DFT results

Ag2ZnI4 in Pmn21, (010) surface, ending in 2 I over Zn, from the bulk band edges | r2SCAN+rVV10 | ionization energy: 6.53 eV
sodium dichromate(011) in P-1, no. 2, O termination above O and 2 O, from the bulk band edges | HSE06 | ionization energy: 8.78 eV